Calculated properties

TiNaNBr [#160] (under biaxial strain of +2% in the (11-20) plane, other dimensions fixed) was studied in PBEsol, where its mean distance to the nearest neighbour equals 2.373 Å, its shortest distance from Na to its first shell of neighbours equals 2.611 Å and its longest distance from Na to its first shell of neighbours equals 2.643 Å.

Within r2SCAN, MoK3I6 [#225] (in the K3MoBr6 lattice) is found to have a mean distance to the nearest neighbour of 2.978 Å and a mean distance from the I site to its first shell of neighbours of 2.691 Å.

Gd2O2Te [#139] (in the La2O2Te lattice) was studied in PBE, where its mean distance to the nearest neighbour equals 2.603 Å and its mean distance from the Gd site to its 4 nearest neighbours equals 2.338 Å.

TiZr5N6 [#12] (+4.5% uniaxial deformation along [001], cell otherwise fixed) was studied in PBEsol, where its mean distance to the nearest neighbour equals 2.257 Å, its shortest distance from N to its first shell of neighbours equals 2.257 Å and its longest distance from N to its first shell of neighbours equals 2.380 Å.

Within PBE, PbAgGd [#194] (in the GdCuPb lattice) is found to have a mean distance to the nearest neighbour of 2.881 Å and a mean distance from the Ag site to its 3 nearest neighbours of 2.681 Å.

NbTaLi2O6 [#146] (under biaxial strain of +2% in the (0001) plane, other dimensions fixed) was studied in PBEsol, where its mean distance to the nearest neighbour equals 1.951 Å, its shortest distance from Ta to its first shell of neighbours equals 1.913 Å and its longest distance from Ta to its first shell of neighbours equals 2.095 Å.

Within PBEsol, NbCrN2 [#123] (+1.6% uniaxial deformation along [001], cell otherwise fixed) is found to have a mean distance to the nearest neighbour of 2.140 Å, a shortest distance from N to its first shell of neighbours of 2.140 Å and a longest distance from N to its first shell of neighbours of 2.143 Å.

Within r2SCAN, ordered Sn0.375Si0.625 [#35] (in the Ge3Si5 lattice) is found to have a mean distance to the nearest neighbour of 2.333 Å and a mean distance from the Sn site to its 4 nearest neighbours of 2.494 Å.

Within r2SCAN, SnPb4S5 [#71] (shear strain of +6.75% between the [100] and [001] directions) is found to have a mean distance to the nearest neighbour of 2.859 Å, a shortest distance from Pb to its first shell of neighbours of 2.871 Å and a longest distance from Pb to its first shell of neighbours of 3.117 Å.

Within PBE+D3(BJ), MoVSe3Te [#156] (in the WMoSe3Te lattice) is found to have a mean distance to the nearest neighbour of 2.538 Å and a mean distance from the V site to its 6 nearest neighbours of 2.533 Å.

ordered ZnS0.5Te0.5 [#156] (shear strain of +1.12% between the [1-100] and [11-20] directions) was studied in PBE, where its mean distance to the nearest neighbour equals 2.456 Å, its shortest distance from Zn to its first shell of neighbours equals 2.346 Å and its longest distance from Zn to its first shell of neighbours equals 2.660 Å.

In2Ba3O6 [#139] (under biaxial strain of -2.4% in the (100) plane, other dimensions fixed) was studied in PBEsol, where its mean distance to the nearest neighbour equals 2.219 Å and its longest distance from Ba to its first shell of neighbours equals 2.728 Å.

Within PBE, MgCd3Zn2O6 [P3m1] (+3.38% shear strain between [11-20] and [1-100]) is found to have a mean distance to the nearest neighbour of 2.059 Å, a shortest distance from Cd to its first shell of neighbours of 2.181 Å and a longest distance from Cd to its first shell of neighbours of 2.240 Å.

α-quartz SiO2 (under biaxial strain of +1.5% in the (11-20) plane, other dimensions fixed) was studied in PBEsol, where its mean distance to the nearest neighbour equals 1.617 Å, its shortest distance from Si to its first shell of neighbours equals 1.617 Å and its longest distance from Si to its first shell of neighbours equals 1.621 Å.

HfZrV2Si4 [Pmm2] (on the lattice of HfZrTi2Si4) was studied in r2SCAN, where its mean distance to the nearest neighbour equals 2.583 Å and its mean distance from the V site to its 10 nearest neighbours equals 2.728 Å.

PbSn4S5 [I4/mmm] (+2% uniaxial strain along [001], other dimensions held) was studied in PBEsol, where its mean distance to the nearest neighbour equals 2.863 Å, its shortest distance from S to its first shell of neighbours equals 2.850 Å and its longest distance from S to its first shell of neighbours equals 3.029 Å.

Within PBE, a two-dimensional structure of Y3Se4 is found to have a mean distance to the nearest neighbour of 2.823 Å, a height between the outermost atoms of 9.898 Å, a lattice constant a of 4.113 Å and a mean distance from the Y site to its 6 nearest neighbours of 2.896 Å.

Within r2SCAN, GaInLu2Se6 [#164] (in the Sc2InGaSe6 lattice) is found to have a mean distance to the nearest neighbour of 2.674 Å and a mean distance from the Lu site to its 5 nearest neighbours of 2.621 Å.

Within PBEsol, Sc2GaAl2N5 [R-3m] (on the lattice of Sc2InAl2N5) is found to have a mean distance to the nearest neighbour of 2.160 Å and a mean distance from the Ga site to its 6 nearest neighbours of 2.183 Å.

Within PBEsol, MgGeNAs [#156] (in the MgGeNSb lattice) is found to have a mean distance to the nearest neighbour of 2.100 Å and a mean distance from the As site to its 3 nearest neighbours of 2.488 Å.

SnHfPb2O6 [#25] (under biaxial strain of +2% in the (010) plane, other dimensions fixed) was studied in r2SCAN, where its mean distance to the nearest neighbour equals 2.121 Å, its shortest distance from Hf to its first shell of neighbours equals 2.028 Å and its longest distance from Hf to its first shell of neighbours equals 2.156 Å.

Within r2SCAN, ordered Si0.5Ge0.25Sn0.25 [#115] (-3% uniaxial deformation along [001], cell otherwise fixed) is found to have a mean distance to the nearest neighbour of 2.450 Å, a shortest distance from Sn to its first shell of neighbours of 2.541 Å and a longest distance from Sn to its first shell of neighbours of 2.541 Å.

Within PBE, Zr2Hf2C3N [#166] (under biaxial strain of +1.6% in the (10-10) plane, other dimensions fixed) is found to have a mean distance to the nearest neighbour of 2.321 Å, a shortest distance from Hf to its first shell of neighbours of 2.326 Å and a longest distance from Hf to its first shell of neighbours of 2.383 Å.

Within PBEsol, a two-dimensional structure of GaS (remark: doubtful) is found to have a mean distance to the nearest neighbour of 2.348 Å.